Formula  Symmetry  Theory  Formation energy [eV per atom]
BiInSe3  R3m  r2SCAN+rVV10  -0.6
Sr2GeO3Se  Cmc21  r2SCAN+rVV10  -2.4
yttrium(III) selenide  Fddd  DFT-r2SCAN  -2.2
YGaTe2  P-3m1  r2SCAN+D4  -1.0
La2NiCrO6  P21/c  DFT-r2SCAN  -2.8
thorium dinitride  C2/c  DFT-r2SCAN  -1.3
K3Mg2Ti2F13  Amm2  r2SCAN+U  -3.6
Na2LiSe3  P1  DFT-HSE06  -0.9